According to r²SCAN, MAX-phase Ta<sub>2</sub>GaC has a lowest principal value of ρ<sub>e</sub>-ph at 300 K from the r2SCAN functional of 14.69 μΩ-cm, a resistivity anisotropy ρ<sub>max</sub>/ρ<sub>min</sub> (r2SCAN) of 3.54, a phonon contribution to the resistivity at 77 K (Ziman formula, r2SCAN meta-GGA) of 2.91 μΩ-cm, a temperature coefficient of resistivity (TCR) due to electron-phonon scattering at 300 K, calculated with r2SCAN of 0.389 % per K, a Drude momentum relaxation time at T = 300 K calculated with r²SCAN of 10.0 fs and a plasma energy ħω_p (r2SCAN) of 5.02 eV.
According to r²SCAN, Ba1 Cu1 Sc1 Se3 (space group Cmcm) has a bulk modulus B of 55 GPa.
According to Boltzmann equation in r²SCAN, with Si's mass set to 72.6, sodium zinc orthosilicate (space group Pc) (temperature: 300, mass of: Si, mass: 72.6) has a wave-like tunneling fraction of the lattice thermal conductivity at 300 K from the Boltzmann transport equation in r2SCAN with the mass of one element altered of 6.91 %, a Γ<sub>4ph</sub>/Γ<sub>total</sub> of heat-carrying phonons at 300 K (r2SCAN, BTE, mass of one element changed) of 11.2 %, a κ-weighted median phonon MFP at 300 K with mass substitution on one element (Boltzmann transport, r2SCAN meta-GGA) of 54.2 nm, a κ<sub>L</sub> along a at 300 K (BTE, r2SCAN, one element's mass modified) of 5.24 W m-1 K-1, a b-axis lattice thermal conductivity at 300 K (BTE, r2SCAN) with the atomic mass of one element changed of 4.30 W m-1 K-1 and a c-axis lattice thermal conductivity at 300 K from the Boltzmann transport equation in r2SCAN with the atomic mass of one element altered of 5.82 W m-1 K-1.
According to HSE, Al2 Ga1 P3 (space group P3m1) (temperature: 300) has a BTE-calculated κ<sub>latt</sub> in the direction of easiest heat flow at 300 K (DFT-HSE06) of 60.80 W m-1 K-1, an average isotopically pure lattice thermal conductivity at 300 K (BTE, HSE06) of 54.62 W m-1 K-1, a fractional four-phonon scattering rate Γ<sub>4</sub>/Γ<sub>tot</sub> of heat-carrying phonons at 300 K from the HSE06 Boltzmann transport equation (BTE) of 6.2 %, a cutoff MFP giving half of the total lattice thermal conductivity at 300 K by the BTE with the HSE06 hybrid functional of 265.2 nm, a lattice thermal conductivity κ<sub>a</sub> at 300 K (Boltzmann transport, HSE06 hybrid functional) of 60.80 W m-1 K-1 and a κ<sub>ph</sub>,b (300 K, HSE06 BTE) of 60.80 W m-1 K-1.
According to optB86b-vdW, S1 Sn2 (space group Cmcm) has a heat of formation of -0.10 eV atom⁻¹.
At the r²SCAN, from the optical spectrum level, Al10 Nd1 Rh2 (space group Cmcm) shows an intraband plasma energy ħω_p of 2.74 eV.
According to G₀W₀@r²SCAN (with r²SCAN's spin-orbit coupling added), S1 Se1 Si1 (space group P2<sub>1</sub>/c) has a calculated smallest direct gap from G0W0 with spin-orbit coupling of 4.50 eV and a calculated direct QP gap minus fundamental QP gap (G_0W_0, SOC included) of 0.05 eV.
At the TASK level, Ga1 In3 O6 (space group Ia-3) shows a calculated E<sub>g</sub>,dir^TASK − E<sub>g</sub>,fund^TASK of 0.07 eV.